At the DFT-PBEsol level, cubic CrNi₂Ga (Pm3̄m) (remark: not the ground state) shows a magnetic moment of 0.69 μB/atom.
At the vdW-DF-C09 level, monoclinic Fe₂Pt₃Ni₂ (Cm) shows a magnetic moment of 1.14 μB/atom.
According to DFT-PBEsol, L12 Fe₃Ga (Pm3̄m) (ε_[111] = -0.75%, uniaxial) has a magnetic moment of 1.71 μB/atom.
According to rVV10, V2SSe3 (Pmm2) has a magnetic moment of 0.30 μB/atom.
At the SOGGA11 level, orthorhombic TiTaMoCo (Imm2) shows a magnetic moment of 0.04 μB/atom.
According to WC, cubic Co₃Ge (Fm3̄m) has a magnetic moment of 0.95 μB/atom.
According to TM, Co7Al (Fm-3m) (+2.25% biaxial strain in the (001) plane) has a magnetic moment of 1.33 μB/atom.
According to r2SCAN+rVV10, C10H24N2NiO6 (C2) has a magnetic moment of 0.05 μB/atom.
According to DFT-PBEsol, trigonal Bi₃RuAl₂O₉ (P3̄m1) has a magnetic moment of 0.07 μB/atom.
According to mBEEF, monoclinic Ti₂ZrMoS₈ (P2/m) (using the Ti₂ZrMoSe₈ cell parameters) has a magnetic moment of 0.17 μB/atom.
At the HSEsol level, Cr2Ga2SeS5 (Cm) (spins alternating (001) planes) shows a magnetic moment of 0.00 μB/atom.
At the DFT-PBEsol level, rhombohedral AgNi₂AsO₆ (R3) (alternating spin-up and spin-down (101̄1) planes) shows a magnetic moment of 0.20 μB/atom.
At the DFT-r2SCAN level, Sr2HfNiO6 (P4/mmm) (P4/mmm order with 33% unlike pairs) (remark: doubtful) shows a magnetic moment of 0.00 μB/atom.
At the DFT-PBEsol level, thortveitite-type Co₂P₂O₇ shows a magnetic moment of 0.55 μB/atom.
At the AM05 level, orthorhombic UBi₂ (Pnma) shows a magnetic moment of 0.73 μB/atom.
According to DFT-r2SCAN, rhombohedral V₇Rh₆ (R3̄m) (remark: doubtful) has a magnetic moment of 0.14 μB/atom.
At the MS-B86bl level, tetragonal MnH₂ (I4/mmm) (at 10 GPa) (remark: not the ground state) shows a magnetic moment of 0.00 μB/atom.
According to DFT-PBEsol, tetragonal FeCo₂Ni (I4̄m2) (under biaxial strain of +1.6% in the (001) plane, other dimensions fixed) has a magnetic moment of 1.59 μB/atom.
According to PBEsol+SOC, trigonal Cr₄Zn₂CP (P3̄m1) (remark: doubtful) has a magnetic moment of 0.01 μB/atom.
At the revTPSS level, cubic Fe₇Al (Fm3̄m) shows a magnetic moment of 2.21 μB/atom.
At the rev-vdW-DF2 level, orthorhombic CoC₄N₂H₄I₂ (Cmmm) shows a magnetic moment of 0.08 μB/atom.
According to TM, WTiV2O8 (Cm) has a magnetic moment of 0.31 μB/atom.
According to DFT-r2SCAN, cubic Rb₂CsRuF₆ (Fm3̄m) has a magnetic moment of 0.10 μB/atom.
According to BEEF-vdW, CoCu3 (Pm-3m) (spins parallel) has a magnetic moment of 0.30 μB/atom.
At the DFT (LDA) level, rutile CrO₂ (remark: not the ground state) shows a magnetic moment of 0.00 μB/atom. When it is measured, the saturation moment per atom is 0.677 μB (extrapolated to 0 K).
At the optPBE-vdW level, orthorhombic EuPt (Cmcm) shows a magnetic moment of 3.42 μB/atom.
At the HISS level, cubic Fe₃As (Pm3̄n) shows a magnetic moment of 2.24 μB/atom.
At the DFT-PBEsol level, trigonal Eu₂O₃ (P3̄m1) (using the Lu₂O₃ cell parameters) shows a magnetic moment of 2.40 μB/atom.
According to DFT-HSE06, tetragonal ScFeC₂ (P4/nmm) has a magnetic moment of 0.64 μB/atom.
According to DFT-HSE06, rhombohedral NiPbF₆ (R3̄) has a magnetic moment of 0.25 μB/atom.
At the DFT-r2SCAN level, orthorhombic MnPdP (Pmmn) (parallel (FM) spin order) shows a magnetic moment of 0.65 μB/atom.
According to vdW-DF2, orthorhombic Mn₄FeNi₃ (Pmmm) (ε_[010] = +2%, uniaxial) has a magnetic moment of 1.98 μB/atom.